{"compound": "wurtzite AlN", "space_group": "P63mc", "system": "(11-20) surface plane, 4.7-Å-thick slab", "observed": "AlN (wurtzite, P63mc): electron affinity 1.9 eV (298 K)", "method": "r2SCAN+D4", "electron affinity (EA) [eV]": 2.91}